| Crystal | Space group | System | Method | Result | expt. |
|---|---|---|---|---|---|
| Pd8GeSi3 | Imm2 | at 4 GPa | SevenNet-l3i5 (machine-learned potential) | volume 14.6 Å³/atom | - |
| wurtzite cuprous chloride | P6_3mc | -0.8% uniaxial strain along [1-100] | DFT-PBE | mean electron mass 0.22 m_e | unstrained CuCl (phase not stated): electron mass 0.43 m_e (derived from exciton-electron collision model and exciton reduced mass 0.39, H-band luminescence shift) |